MgHfTiO₅ (100) (space group C2/m, No. 12), thickness t = 10.0 Å by GGA-PBEsol => surface energy 1.43 J/m2
GaAlN₂ (11-20) (space group P3m1, No. 156), thickness t = 7.9 Å by SevenNet-l3i5 (machine-learned potential) => surface energy 1.92 J/m2
orthorhombic zinc silicon nitride (010), thickness t = 6.3 Å by GGA-PBE => surface energy 1.88 J/m2
TiNbSi2 (space group Immm), (100) surface, 5.4 Å film by GGA-PBEsol (remark: doubtful: it includes the strain energy of another functional's geometry) => surface energy 2.22 J/m2
Y3AlN4 (space group R-3m), (11-20) surface, 5.0 Å film by r²SCAN => surface energy 2.38 J/m2
Th2S3-type dititanium trioxide (100) (space group Pnma, No. 62), thickness t = 7.8 Å by SevenNet-l3i5 (machine-learned potential) => surface energy 0.72 J/m2
K₄ZnP₂ (11-20) (space group R-3m, No. 166), thickness t = 8.5 Å by LDA (remark: doubtful: it includes the strain energy of another functional's geometry) => surface energy 0.38 J/m2
rutile tin(IV) oxide (100) (space group P4₂/mnm, No. 136), thickness t = 11.9 Å by MACE-MPA-0 (machine-learned potential) => surface energy 1.14 J/m2
HfZr2CN2 (space group Immm), (001) surface, 9.8 Å film by SevenNet-l3i5 (machine-learned potential) => surface energy 1.71 J/m2
hexagonal close-packed technetium (10-10), thickness t = 4.7 Å by MACE-MPA-0 (machine-learned potential) => surface energy 2.62 J/m2
ZrTi₃ (0001) (space group P6₃/mmc, No. 194), thickness t = 7.0 Å by EAM (force field) => surface energy 1.36 J/m2
B2 CaCd (110) (space group Pm-3m, No. 221), thickness t = 10.7 Å by RPBE (remark: doubtful: it includes the strain energy of another functional's geometry) => surface energy 0.69 J/m2
CoAuCuIn (110) (space group F-43m, No. 216), thickness t = 6.4 Å by MACE-MPA-0 (machine-learned potential) => surface energy 0.97 J/m2
Nb2AsP (space group Imm2), (010) surface, 6.8 Å film by optB88-vdW => surface energy 2.46 J/m2
SrAs₂O₆ (11-20) (space group P-31m, No. 162), thickness t = 4.9 Å by GGA-PBE (remark: doubtful: it includes the strain energy of another functional's geometry) => surface energy 0.63 J/m2
PtCuAl4 (space group R-3m), (11-20) surface, 6.2 Å film by PET-MAD-S 1.6 (machine-learned potential) => surface energy 1.46 J/m2
anti-CdCl2-type dicesium oxide (11-20), thickness t = 18.6 Å by TPSS (remark: doubtful: it includes the strain energy of another functional's geometry) => surface energy 0.15 J/m2
PdNiGaAs (010) (space group Pmn2₁, No. 31), thickness t = 16.9 Å by r²SCAN => surface energy 1.37 J/m2
In₂GaP₃ (100) (space group I-4m2, No. 119), thickness t = 8.1 Å by GGA-PBE (remark: doubtful: it includes the strain energy of another functional's geometry) => surface energy 0.62 J/m2
indium(II) selenide (010) (space group Pnnm, No. 58), thickness t = 22.2 Å by GGA-PBE => surface energy 0.58 J/m2
HfVO₄ (010) (space group Cmmm, No. 65), thickness t = 13.2 Å by PET-OMat-S (machine-learned potential) => surface energy 0.76 J/m2
hafnium titanate (110) (space group Pmc2₁, No. 26), thickness t = 10.7 Å by GGA-PBE (remark: doubtful: it includes the strain energy of another functional's geometry) => surface energy 0.47 J/m2
Ta₂VC₃ (110) (space group I4/mmm, No. 139), thickness t = 8.7 Å by GGA-PBE (remark: doubtful: it includes the strain energy of another functional's geometry) => surface energy 1.41 J/m2
CoRhAl₂ (110) (space group P4/mmm, No. 123), thickness t = 4.2 Å by optB88-vdW (remark: doubtful: it includes the strain energy of another functional's geometry) => surface energy 2.26 J/m2